{"formula": "HfCrSi", "sg": "Pnma, No. 62", "xc": "PBEsol", "average volume per atom [Å³ per atom]": 14.7}
{"formula": "Rb2MgTe2(130)", "sg": "Ibam, No. 72", "xc": "r2SCAN+rVV10", "E_surf [J/m2]": 0.27}
{"formula": "InSb2Te4", "sg": "R-3m, No. 166", "xc": "linear response in PBEsol", "λ": 0.91}
{"formula": "LiCuAl2Te4", "sg": "I-4, No. 82", "xc": "strained cells' stresses (r2SCAN+rVV10)", "longitudinal elastic stiffness given to AMSET [GPa]": 71}
{"formula": "Zr2InN", "sg": "P63/mmc", "xc": "r2SCAN", "transport spin polarization (negative if minority spins dominate) [%]": 0.00, "minimum plasma frequency over all directions [eV]": 3.50, "largest principal value of the plasma frequency tensor [eV]": 3.80, "ρλ product [10⁻¹⁶ Ω m²]": 18.3, "(ρλ)_min (best transport axis) [10⁻¹⁶ Ω m²]": 17.2, "resistivity–mean free path product along the least favorable axis [10⁻¹⁶ Ω m²]": 19.0}
{"formula": "Ga3O3(PO4)", "sg": "R3m", "xc": "r2SCAN+rVV10", "shear modulus of elasticity [GPa]": 68, "Young's modulus E [GPa]": 181}
{"formula": "AcVO4", "sg": "I41/amd", "xc": "r2SCAN+rVV10", "shear modulus of elasticity [GPa]": 26, "Young's modulus E [GPa]": 74}
{"formula": "Ba3SiO5 (tribarium silicate)", "sg": "I4/mcm, No. 140", "xc": "HSE06", "ε(0)": 28.0}
{"formula": "SrZn2P2", "sg": "P-3m1, No. 164", "xc": "r2SCAN", "lattice contribution to the thermal conductivity along a at 300 K (Boltzmann transport, r2SCAN functional) [W m⁻¹ K⁻¹]": 8.91, "phonon thermal conductivity along b at 300 K from r²SCAN Boltzmann transport calculations [W m⁻¹ K⁻¹]": 8.91, "c-axis lattice thermal conductivity at 300 K from the Boltzmann transport equation with r2SCAN [W m⁻¹ K⁻¹]": 5.94, "phonon MFP at 50% of cumulative κ_L at 300 K from the Boltzmann transport equation with r2SCAN [nm]": 52.1, "r2SCAN-BTE orientationally averaged lattice thermal conductivity at 300 K in the isotopically pure limit [W m⁻¹ K⁻¹]": 8.33, "four-phonon scattering rate of heat-carrying phonons normalized to their total rate at 300 K (Boltzmann equation, r2SCAN functional) [%]": 11.4}
{"formula": "Bi3AsTe3S3(310)", "sg": "Cm, No. 8", "xc": "r2SCAN+rVV10", "remark": "perhaps lowered by a distortion", "E_surf [J/m2]": 0.33}
{"formula": "SrCaLaBiO6", "sg": "P2_1, No. 4", "xc": "an optimally tuned hybrid (PBE-based)", "short-range HFX fraction α_SR (tuned) [%]": 22.6, "spread of the Wannier function used for tuning [Å²]": 1.68}
{"formula": "CaCd2O3", "sg": "Immm, No. 71", "case": "temperature: 900, carriers: holes, doping: 19", "xc": "r2SCAN", "longitudinal elastic stiffness given to AMSET [GPa]": 219}
{"formula": "columbite-type nickel(II) metavanadate(010)", "xc": "r2SCAN+U", "VBM depth below vacuum [eV]": 8.04}
{"formula": "SrAl12O19 (strontium dodecaaluminate)", "sg": "P6_3/mmc, No. 194", "xc": "r2SCAN+rVV10", "average volume per atom [Å³ per atom]": 9.2}
{"formula": "MgZn2S3", "sg": "Cmc21", "xc": "HSEsol", "magnetic moment [μ_B/atom]": 0.00}
{"formula": "CaMg4Ag2", "sg": "P4_2/mnm, No. 136", "xc": "r2SCAN", "λ_ep⟨(ħω)²⟩ in r²SCAN, including any correction for spin–orbit coupling [meV²]": 85, "logarithmic average phonon frequency ω_log in r2SCAN, including any spin-orbit correction [meV]": 12.1}
{"formula": "BiCu3S3", "sg": "P2_12_12_1, No. 19", "xc": "r2SCAN+rVV10", "magnetic moment [μ_B/atom]": 0.00}
{"formula": "La3Au2N", "sg": "Cmcm, No. 63", "xc": "PBEsol", "average volume per atom [Å³ per atom]": 25.1}
{"formula": "AgZnGaS3", "sg": "C222, No. 21", "case": "temperature: 300, bands: hse06, carriers: holes, doping: 19", "xc": "AMSET without the carriers' screening of phonons (r2SCAN's bands fitted to HSE06's, with spin-orbit coupling)", "Seebeck coefficient calculated with AMSET at 300 K and a hole concentration of 10¹⁹ cm⁻³ [uV/K]": 347, "maximum p-type power factor at 300 K from AMSET [μW/(cm K²)]": 6.15, "peak thermoelectric power factor (PF) for holes along the most favorable axis calculated with AMSET at 300 K [μW/(cm K²)]": 6.8, "thermoelectric power factor (PF) anisotropy ratio, best/worst axis, with hole doping optimized for the best axis (AMSET, T = 300 K)": 1.2}
{"formula": "Th3P4-type La3S4", "xc": "r2SCAN", "r2SCAN electron-phonon resistivity at 300 K in the lowest-resistivity direction, including any SOC correction [μΩ cm]": 356.55}
{"formula": "Th4CdGa3", "sg": "Imm2, No. 44", "xc": "r2SCAN", "E_f [eV atom⁻¹]": -0.44}
{"formula": "Hf3Al3N", "sg": "Fd-3m", "xc": "HSE06", "remark": "without scattering by electrons; metallic, and in good metals electrons carry most of the heat; the lattice part leaves out scattering by electrons, so may be too high", "BTE-calculated a-axis lattice thermal conductivity κ_L at T = 300 K at the HSE06 level [W m⁻¹ K⁻¹]": 5.68, "lattice thermal conductivity along the b axis at 300 K from the Boltzmann transport equation with HSE06 [W m⁻¹ K⁻¹]": 5.68, "lattice thermal cond. κ_latt ∥ c (T = 300 K, HSE06, Boltzmann eq.) [W m⁻¹ K⁻¹]": 5.68, "Tr(κ_L)/3 of the isotope-pure crystal at 300 K from the phonon Boltzmann equation with HSE06 [W m⁻¹ K⁻¹]": 5.73, "maximum directional lattice thermal conductivity κ_lat at T = 300 K (BTE with HSE06 force constants) [W m⁻¹ K⁻¹]": 5.68}
{"formula": "Ba2Ga3Sn(110)", "sg": "Fmmm, No. 69", "xc": "r2SCAN", "E_surf [J/m2]": 0.73}
{"formula": "CaBiO3(010)", "sg": "P2_1/c, No. 14", "xc": "r2SCAN+rVV10", "E_surf [J/m2]": 0.96}